With rev-vdW-DF2, we obtain for trigonal TaTiSe4 (space group P-3m1) a DOS within ~0.2 eV of E_F of 0.480 states/eV per atom.
With WC, we obtain for FeB (space group P-6m2) (+1.5% uniaxial strain along [1-100]) a DOS within ~0.2 eV of E_F of 0.458 states/eV per atom and an average electron speed at the Fermi level of 3.541 10⁵ m/s.
With DFT-LDA, we obtain for Ta4VW (space group C2/m) (+0.75% shear strain between [010] and [001]) a DOS within ~0.2 eV of E_F of 1.240 states/eV per atom.
With BEEF-vdW, we obtain for 3R-tantalum disulphide (+1% biaxial strain in the (0001) plane) a DOS within ~0.2 eV of E_F of 0.837 states/eV per atom, an average electron speed at the Fermi level of 2.373 10⁵ m/s, a ΔE vs. the undeformed cell of 2.984 meV/atom and a direction-averaged in-plane stress σ_ip (positive for tension) of 2.294 GPa.
Calculations on tetragonal Ta4As5 (space group I4/m) with r2SCAN meta-GGA yield a DOS within ~0.2 eV of E_F of 0.473 states/eV per atom.
Calculations on TaCu (space group Pm-3m) with WC yield a DOS within ~0.2 eV of E_F of 0.492 states/eV per atom.
Calculations on tetragonal YPdAl5 (space group P4/mmm) (+0.5% uniaxial strain along [100]) with DFT (PBEsol) yield a DOS within ~0.2 eV of E_F of 0.312 states/eV per atom, a ΔE vs. the undeformed cell of 0.241 meV/atom and a uniaxial stress (+ tensile, − compressive) of 0.870 GPa.
Calculations on orthorhombic CoNiCu6 (space group Cmmm) with DFT-LDA yield a DOS within ~0.2 eV of E_F of 0.627 states/eV per atom, a spin polarization near the Fermi level of -31.29 % and a largest single-site spin moment (m_max) of 1.456 μB.
Calculations on tetragonal LaCo2B2 (space group I4/mmm) with DFT (PBEsol) yield a DOS within ~0.2 eV of E_F of 0.439 states/eV per atom.
Calculations on monoclinic NbPt (space group P2/m) (+2.25% shear strain between [001] and [010]) with r2SCAN meta-GGA yield a DOS within ~0.2 eV of E_F of 0.532 states/eV per atom, a ΔE vs. the undeformed cell of 2.364 meV/atom and a shear stress τ of 2.064 GPa.
With TM, we obtain for NiAu5In4 (space group C2/m) a DOS within ~0.2 eV of E_F of 0.424 states/eV per atom.
Calculations on tetragonal Co2PdSi2 (space group P4/mbm) with WC yield a DOS within ~0.2 eV of E_F of 0.544 states/eV per atom.
Calculations on monoclinic PtMo2Si2 (space group C2/m) (on the lattice of CoMo2Si2) with DFT (PBEsol) yield a DOS within ~0.2 eV of E_F of 0.621 states/eV per atom.
With r2SCAN meta-GGA, we obtain for gamma''-NbNi3 (space group I4/mmm) a DOS within ~0.2 eV of E_F of 0.390 states/eV per atom and an average electron speed at the Fermi level of 4.265 10⁵ m/s.
With HSE06 hybrid DFT, we obtain for tetragonal Ti2MoPt (space group P4/mmm) a DOS within ~0.2 eV of E_F of 0.474 states/eV per atom.
Calculations on orthorhombic CoSnAl2 (space group Cmcm) (on the lattice of CoGaAl2) with r²SCAN-L yield a DOS within ~0.2 eV of E_F of 0.405 states/eV per atom.
Calculations on tetragonal Mn2FeCoC4 (space group I-4) (-3.6% uniaxial strain along [001]) with r2SCAN meta-GGA yield a DOS within ~0.2 eV of E_F of 0.589 states/eV per atom, a spin polarization near the Fermi level of -1.72 % and a largest single-site spin moment (m_max) of 1.457 μB.
Calculations on hexagonal BaAg2Ge3 (space group P6/mmm) (on the lattice of BaAg2Sn3) with optB86b-vdW yield a DOS within ~0.2 eV of E_F of 0.469 states/eV per atom.
Calculations on tetragonal ordered In0.5Ga0.5Sb (space group P4/mmm) (+2% uniaxial strain along [110]) with r2SCAN meta-GGA yield a DOS within ~0.2 eV of E_F of 0.557 states/eV per atom and an average electron speed at the Fermi level of 8.709 10⁵ m/s.
Calculations on Au6ZnGa (space group P-6m2) with SCAN yield a DOS within ~0.2 eV of E_F of 0.314 states/eV per atom.
Calculations on orthorhombic FeMnNi3 (space group Imm2) with HSE06 hybrid DFT yield a DOS within ~0.2 eV of E_F of 0.311 states/eV per atom, a spin polarization near the Fermi level of -32.22 % and a largest single-site spin moment (m_max) of 3.813 μB.
Calculations on trigonal Ru4IrCo (space group P3m1) with BEEF-vdW yield a DOS within ~0.2 eV of E_F of 0.988 states/eV per atom, a spin polarization near the Fermi level of -1.90 % and a largest single-site spin moment (m_max) of 1.492 μB.
With DFT (PBEsol), we obtain for hexagonal ZrIrAl (space group P-62m) (on the lattice of ZrIrSn) a DOS within ~0.2 eV of E_F of 0.645 states/eV per atom.
Calculations on tetragonal BaGa2SnO6 (space group P4/mmm) with DFT-LDA yield a DOS within ~0.2 eV of E_F of 0.390 states/eV per atom.